Simulation summary

When the gas-phase dissociative ionization e⁻ + AcOnBu → CH3CH2CH2CH2OCO + CH3⁺ + 2 e⁻ (parent molecule: butyl acetate) is calculated with PBE0-D3(BJ)//ωB97X-D3(BJ), the E_th (thermochemical, 0 K) is 13.92 eV.

We ran DFT (PBEsol) on brittle cleavage on a (0001) plane containing an interstitial hydrogen layer in Co in P63/mmc, No. 194 (hydrogen sheet concentration 9.56/nm², equivalent to 1 in every 2 primitive planar cells, neutral supercell, split at an interlayer distance of 1.98 Å) (remark: not checked against measurements) and found that its change in rigid work of separation per H atom relative to the pure crystal is -0.56 eV, its peak tensile stress in unrelaxed cleavage is 33.0 GPa and its change in peak cohesive stress (σ_max − σ_max,pure)/σ_max,pure is -9.1 %.

When the reactant complex (RC) of the silylation RhCl(CO)2(g) + SiH2Cl2(g) → Rh(SiHCl2)(CO)2(g) + HCl(g) (S = 0) is calculated with PBE0-D3(BJ)//ωB97X-D3(BJ) (remark: not checked against measurements), the H − H(separated reactants) at 298 K is -78.0 kJ/mol.

We ran HSE06-D3(BJ)//r²SCAN+rVV10 on the reaction C-H* + RuO4 → C-(RuO4·H)* at a full inhibitor layer of butanoic acid (bound by nPrCOOH + OH* → C4H7O2* + H2O; 0.7 per nm²) on methylated a-SiO2 (SiOCH model) with 2.8 Si-CH3 and 1.4 OH per nm² (1.45 nm² supercell) (remark: not checked against measurements; one patch of a glass that a learned potential made; the slab may have a lower form) and found that its TS energy relative to separated reactants is 0.68 eV, its ΔE‡ (from the adsorbed state) is 1.16 eV, its inhibitor-induced shift in transition-state energy (inhibited minus uninhibited surface, each at its best site) is 0.09 eV and its ΔE_r for forming the adsorbed products from the non-interacting reactants is -1.70 eV.

We ran r²SCAN ΔSCF on r²SCAN+rVV10 geometries on an Al atom (bonded to 2 C and Cl, and to N of the surface) of intact adsorbed AlMe2Cl on bare TiN(100) (coverage 0.86 per nm²) (remark: not checked against measurements) and found that its Al 2p3/2 XPS chemical shift vs. gas-phase Al(CH3)2Cl (its Al bonded to 2 C and Cl), corrected by adding the work function of the surface without the adsorbate is -3.66 eV, its initial-state part of the Al 2p3/2 shift (relative to Al bonded to 2 C and Cl in gaseous AlMe2Cl, after adding the adsorbate-free surface's work function) is -1.26 eV and its final-state (screening) part of the Al 2p3/2 shift (relative to Al bonded to 2 C and Cl in gaseous AlMe2Cl, after adding the adsorbate-free surface's work function) is -2.40 eV.

We ran r²SCAN ΔSCF on r²SCAN+rVV10 geometries on a surface Hf atom (bonded to 6 O, and to O of the adsorbate; 3.0 Å below the adsorbate-free surface's top heavy atom) beside the adsorbed product of the step O-H* + MoO2Cl2 → O-MoO2Cl* + HCl on amorphous HfO2 with a surface OH density of 6.7 nm⁻² (coverage = 0.84/nm2) (remark: its lab check passed, but had no case like this; one small patch, and a learned potential made the glass; its calibration, in a metal, may not carry over; the product may have lower forms; less sure for a transition metal in a compound) and found that its Hf 4f7/2 core ionization energy (relative to the vacuum level of the surface with no adsorbate, calibrated using one experimental peak) is 21.02 eV.

When Ga adatom on free-standing graphene with a tetravacancy (one C and its three nearest neighbours removed) (at the transition state for crossing the sheet) is calculated with r²SCAN+rVV10 (remark: the spin state depends on the k-mesh), the m_Hirshfeld(Ga) is 0.09 μ_B and the net magnetic moment (spin) is 1 μ_B.

We ran optB88-vdW//rev-vdW-DF2 on the surface step MoO2Br2* + Si* → MoO2Br* + SiBr* on the (111) face of molybdenum (remark: the same calculation in rev-vdW-DF2 missed its lab check; a reactant or product has no intact minimum) and found that its reaction barrier referenced to the separately adsorbed reactants is 0.91 eV.

When TaSi2(10-12) surface in P6422, No. 181 (outer planes as cut: TaSi/Si/Si/Si at depths of 0.0/0.4/0.8/0.9 Å) is calculated with RPBE//rev-vdW-DF2 (remark: not checked against measurements), the surface energy per unit area (at mid-range chemical potentials) is 2.3 J m⁻².

When Zr2Ga in I4/mcm (r2SCAN structure) is calculated with r²SCAN + Boltzmann transport with a constant mean free path (remark: not checked against measurements), the transverse ordinary magnetoresistance Δρ/ρ_0 (three-axis mean, B × mean free path = 100 T·nm) is 3.2 %, the transverse ordinary magnetoresistance Δρ/ρ_0 (three-axis mean, B × mean free path = 1000 T·nm) is 59 %, the orbital Δρ_∥/ρ_0 averaged over three axes at Bℓ = 100 T·nm is 1.5 % and the orbital Δρ_∥/ρ_0 averaged over three axes at Bℓ = 1000 T·nm is 23 %.

When an inhibitor layer of bis(dimethylamino)dimethylsilane (bound by SiMe2(NMe2)2 → SiC6H17N2* + ½ H2) on bare Pt(111) surface (1.67 nm² supercell) is calculated with r²SCAN+rVV10 (remark: this method missed its lab check on layers' densities and losses; another form might fill its gaps), the stepwise reaction energy per added molecule for a coverage increase from 0.6 to 1.2 molecules/nm² is -1.44 eV and the stepwise reaction energy per added molecule for a coverage increase from 1.2 to 1.8 molecules/nm² is -0.65 eV.

When the reaction SiH2Cl* + H* → SiH2* + HCl(g) (elimination from an adsorbed fragment; the group's Cl leaves with the other site's H, and its Si atom bonds to that site) at two neighbouring atoms of a step's edge (Si-SiH2Cl and Si-H) on 4H-polytype SiC, (000-1) surface with bilayer steps, remaining dangling bonds terminated by H (2.62 nm² surface cell) is calculated with ωB97M-V//r²SCAN+rVV10 with a CCSD(T) cluster correction (remark: not checked against measurements), the E_rxn to fully separated products is 2.48 eV, the energy of reaction to the adsorbed products (desorption not included) is 2.24 eV and the desorption energy of the volatile product is 0.24 eV.

When a Mo interstitial in AlN (isotropic average, with 1e20 neutral defects per cm³) is calculated with PBEsol (partly with r²SCAN force constants) + T-matrix and Boltzmann transport (remark: the same calculation in r2SCAN missed its lab check; from a small supercell, whose images affect the defect strongly), the phonon thermal conductivity at 300 K including only the defect's force-constant perturbation and not its mass is 174 W/(m·K).

We ran r²SCAN+rVV10 on single Cu atom on freestanding 1H-phase MoS2 monolayer with two S vacancies on opposite faces at nearest sites (at the transition state for crossing the sheet) and found that its perpendicular distance from the mid-plane of the sheet is 0.00 Å, its Q_B(Cu) is -0.49 e, its m_Hirshfeld(Cu) is 0.02 μ_B, its net magnetic moment (spin) is 1 μ_B, its distance of closest approach between Cu and Mo atoms is 2.17 Å and its sheet distortion energy (E_dist) is 3.24 eV.

We ran DD-r²SCAN on a complex of N incorporated on the O sublattice and a H interstitial in beta-Ga2O3 (most favourable atomic arrangement for each defect charge) (remark: the pair may not be bound; its two charges lie on unlike sites or axes; not checked against measurements) and found that its (2+/3+) level relative to the valence band maximum is 1.54 eV, its pressure coefficient of ε(+3/+2) − E_V is -9 meV/GPa and its pressure derivative of the (+3/+2) level depth below the conduction-band minimum is 53 meV/GPa.

When Si substituting for As at the As core of an intrinsic (vacancy-type) Frank partial in GaAs in F-43m, No. 216 (1/3⟨111⟩ partial dislocation, line along ⟨110⟩, fault in the (111) plane, core configuration of lowest energy found, periodic images of the defect 16.0 Å apart along the line) is calculated with DFT (r2SCAN) (remark: this method missed its lab check in Si; includes the potential of a charged line, which depends on the cell), the defect–dislocation interaction energy, attraction counted as positive, Fermi energy 0.09 eV above the valence band edge is 0.88 eV and the defect–dislocation interaction energy, attraction counted as positive, Fermi energy 0.85 eV above the valence band edge is 0.55 eV.

When a Zn atom (bonded to 4 O; 2.36 Å from the defect) at interstitial H (charge -1; as H on metal; nearest metals Zn at 1.6 Å, Zn at 1.9 Å, Zn at 2.4 Å, Zn at 2.4 Å and Zn at 2.9 Å) in a-In-Zn-O (cation ratio In:Zn = 1:5) is calculated with DFT (r2SCAN) (remark: such values missed their lab check; a learned potential made the glass; usually not the lowest form at this charge), the ⁶⁷Zn C_Q is 23.6 MHz and the η_Q is 0.38.

When tris(dimethylamino)silane adsorbed on a full inhibitor layer of aniline (bound by aniline → C6H6N* + ½ H2; 1.9 per nm²), less one molecule per cell, on bare Ru(0001) surface (1.57 nm² supercell) is calculated with r²SCAN+rVV10 (remark: not checked against measurements), the molecular adsorption energy (negative if bound) is -1.41 eV.

When S segregant at the Ti-terminated Mo(110)/TiN(111) coincidence interface (1 solute per 0.98 nm², 14:13 surface unit cell match, twist angle 0.8°, TiN strain 0.2% and -2.7%) is calculated with RPBE (remark: the same calculation in r2SCAN missed its lab check; an idealized interface, with no sites tried inside the TiN), the Rice-Wang change in work of separation per solute atom, solute on the TiN fracture surface (negative if embrittling) is -3.56 eV.

We ran harmonic transition-state theory on RPBE//rev-vdW-DF2 on the reaction Al(Me-amd)(C2H5)* → Al(C2H5)* + Me-amd* on Al/Ni-terminated NiAl(110) (Me-amd: N,N'-dimethylacetamidinate) (remark: DFT didn't follow the whole path) and found that its log10 k_fwd (s⁻¹) at 200 °C is 4.2, its log10 k_fwd (s⁻¹) at 300 °C is 5.5, its log10 k_fwd (s⁻¹) at 400 °C is 6.4 and its log10 of the reverse rate constant in s⁻¹ at 300 °C, per site at unit coverages is 7.6.

We ran RPBE on rescaled rev-vdW-DF2 geometries on one Br atom replacing one Si atom 4.4 Å under the Si-terminated (112) face of MoSi2 in its tetragonal form (remark: the same calculation in rev-vdW-DF2 missed its lab check on pure metals) and found that its substitution energy of Br for Si (Br referenced to gas-phase HBr minus ½ H2, Si to solid Si) is 4.31 eV.

We ran PBE0-D3(BJ)//ωB97X-D3(BJ) on gaseous Mo(CO)(NO) (name: carbonyl(nitrosyl)molybdenum) (remark: not checked against measurements; a ground state's spin is unsure) and found that its IE_v is 7.39 eV and its IP_ad is 7.15 eV.

When an O atom (neighbours Ga at 1.84 Å (which has 5 O), In at 2.10 Å (5 O), In at 2.14 Å (6 O)) in amorphous In-Ga oxide (In:Ga = 1:1) (defect-free, quenched sample 2, 1 eV broadening, energy scale calibrated to ZnO's measured peak) is calculated with r²SCAN with half a core hole (remark: such values missed their lab check; a learned potential made the glass), the oxygen K-edge photoabsorption onset (defined by σ reaching 0.25 Mb) is 532.05 eV, the O K-edge XAS centroid (528–548 eV) is 538.67 eV, the position of the 1st of 3 absorption peaks at the O K edge is 534.3 eV, the position of the 2nd of 3 oxygen K-edge absorption peaks is 537.7 eV and the O K-edge photoabsorption peak location (no. 3 of 3) is 541.1 eV.

When an O atom (bonded to 2 In and 1 Zn; to 2 In and 2 Zn without the defect; 3.39 Å from the defect) at an O vacancy holding one H (charge -1; as H on metal; the missing O was bonded to 2 In and 1 Zn; nearest metals In at 1.9 Å, Zn at 2.1 Å, In at 2.2 Å, In at 3.2 Å and Zn at 3.6 Å) in a-In-Zn-O (cation ratio In:Zn = 1:1) is calculated with DFT (r2SCAN) (remark: not checked against measurements; a learned potential made the glass; the structure isn't a minimum in HSE06; it may ionize in a larger cell; metals trap two of the electrons, and in HSE06 such forms are almost never as stable as charge +1; without the cell's charged background, about 0.2 eV higher per unit of positive charge; with the core hole its sign may differ), the initial-state ΔBE(O 1s) vs. the O mean in the defect-free film is 0.22 eV and the initial-state contribution to the O 1s binding energy shift, referenced to the same atom with no defect present is -0.12 eV.

We ran ωB97M(2)//PBE0-D3(BJ) on the gas-phase reaction VEt4 + H2O → VEt3(OH) + C2H6 (remark: not checked against measurements; the barrier from the reactants' complex may be much higher) and found that its single-step enthalpy barrier at 298 K from separated reactants is 27.3 kJ/mol.

We ran r²SCAN on HSE06 geometries on a Pt interstitial in Si (charge +1, spin 1/2, about C2h symmetry, nucleus: Si with 4 Si at 2.35 to 2.37 Å, 3.75 Å from the atom with the most spin, mean of 4 alike) (remark: probably depends on the cell's size; the isotropic part lacks core polarization) and found that its A_iso(²⁹Si) is -6.33 MHz and its b(²⁹Si) (A∥ = a + 2b) is -1.69 MHz.

When a Ga atom (bonded to 4 O at 1.79 to 1.90 Å) in amorphous InGaZnO4 (a-InGaZnO4) (pristine, quenched model 3) is calculated with LAK on r²SCAN geometries (remark: such values missed their lab check; a learned potential made the glass), the ⁷¹Ga quadrupole coupling C_Q (eQV_zz/h) is -14.1 MHz.

We ran RPBE on oxygen at the coincidence-lattice interface between Ir(111) and the N-terminated (000-1) face of wurtzite-structure AlN (1 solute per 0.77 nm², 4:3 surface unit cell match, twist angle 30°, AlN strain 1% and 1%) (remark: not checked against measurements; an idealized interface, with no sites tried inside the AlN; a lower, rearranged form isn't counted) and found that its segregation energy at the most stable site, relative to a substitutional site in bulk Ir (negative = favorable segregation) is -1.92 eV.

We ran B3LYP-D4/C-PCM on the first transition state in the aqueous cleavage of the Si-O bond of Si(NHSiH3)2(OH)-OSiH3 (a cluster model of silicon oxynitride) by H3PO4 (3 further explicit waters, etchant at 1 mol/L, associative path; at this point: Si-O forms) and found that its length of the Si–O bond to the leaving group is 1.676 Å, its magnitude of the imaginary frequency ν‡ is 78 1/cm, its internuclear distance of the nascent Si–O bond is 2.227 Å and its angle between the incoming and leaving groups at the reaction center is 173 °.

We ran scalar-relativistic ωB97M-V on an isolated pair of neutral Mo and Tl atoms (lowest electronic state found, head-on collision, by centre-of-mass energy) (remark: not checked against measurements; lacks spin-orbit coupling, which matters here) and found that its classical turning point at 1 eV is 2.263 Å, its classical turning point at 3 eV is 2.093 Å, its classical turning point at 10 eV is 1.827 Å, its classical turning point at 30 eV is 1.558 Å and its classical turning point at 100 eV is 1.248 Å.

We ran r²SCAN+rVV10 with PBEsol's Born charges and ε∞ on the perovskite phase of PbTiO3 ((001) film at +1% biaxial strain, space group Amm2, pseudocubic axes a ≤ b, single domain at 0 K and fixed strain) (remark: this method missed its lab check; the cell is polar, so this may be a frozen ferroelectric's response) and found that its smallest eigenvalue of the static dielectric tensor is 29.2, its second-largest eigenvalue of the total (electronic + ionic) dielectric tensor is 181 and its static dielectric constant ε_s (largest principal component) is 464.

We ran DD-PBE0 on HSE06 geometries on a complex of N incorporated on the O sublattice and N incorporated on the O sublattice in ZnO (charge -1, spin 1/2, about Cs symmetry, nucleus: N with 4 Zn at 1.93 to 1.96 Å, part of the defect and with the most spin, mean of 2 alike) and found that its ¹⁴N isotropic hyperfine coupling constant is 18.5 MHz, its ¹⁴N anisotropic hyperfine constant b (A∥ = a + 2b) is 19.3 MHz, its ¹⁴N nuclear quadrupole coupling constant is 3.16 MHz and its ∫(ρ↑ − ρ↓) dV over the atom's Voronoi cell is 0.394 electrons.